formula, space group, case, functional, remark, result, measured
(112̄0) Ir₃Si₂ surface, P3̄m1, 7.9 Å thick layer, HSE12, -, DOS within ~0.2 eV of E_F 0.355 states/eV per atom, -
tantalum(V) oxide, Cmcm, -, DFT-LDA, -, calculated width of the largest electronic gap close to E_F 3.063 eV; calculated electronic gap between occupied and empty levels 3.063 eV, Ta2O5 (phase not stated): band gap = 4.0 eV (approximate)
hexagonal Pd₂Ge, P6̄2m, "bismuth at the germanium position (site 1 of 2), 5.56% Bi doping", DFT (PBEsol), -, DOS within ~0.4 eV of E_F 0.225 states/eV per atom, -
Ag₄In₅, -, "(100)-oriented film, thickness ≈ 10 Å, Sn substituted for the outermost In", DFT (PBEsol), -, average nearest-neighbor distance 2.860 Å; thickness between the outermost atoms 9.752 Å; nearest-neighbour distance from a substitution site to the rest of the slab 2.877 Å, -
RuRh₂, I4/mmm, "neutral ruthenium-site vacancy, 27 atoms per supercell", HSE06 hybrid DFT, -, DOS within ~0.4 eV of E_F 0.821 states/eV per atom, -
Y₂LuScS₆, C2/m, -, r2SCAN meta-GGA, -, electron effective mass m* 0.56 m_0, -
PtPd₃Te₅Se₃, P1, -, r²SCAN+D3(BJ), -, mean nearest-neighbour (NN) distance of selenium for a coordination number of 3 2.590 Å, -
Mg₂Ir₂Si, P4/mbm, -, r2SCAN meta-GGA, -, V/N 16 Å³ per atom, -
Ba2Nb2O7, C2/m, "(110) surface, 18.6 Å film", HSE06 hybrid DFT, -, electron affinity 1.5 eV, -
Ti3MoRh, Cmcm, "(001) surface, 8.8 Å film", vdW-DF-C09, -, calculated energy band gap 0.0 eV, -
Sr₂PdAg₃Ga₄, P4̄m2, -, r2SCAN meta-GGA, "doubtful: the k-mesh, or the interpolation on it, may be too coarse", lattice parameter a 4.426 Å; unit-cell edge length c 10.90 Å, -
(010) LuSeO₃F surface, P2₁/m, 3.4 Å thick layer, r²SCAN+D4, -, calculated energy band gap 4.3 eV, -